* KBaSb [F$\bar{4}$3m]: DFT-PBEsol electron effective mass m* 0.23 mₑ
* neon (Ne) [Im$\bar{3}$m]: HSE06+D3 electron effective mass m* 0.77 mₑ [observed: Ne (solid, Fm-3m): electron mass = 0.5 m_e (from Wannier series of Xe impurity, impurity exciton spectra)]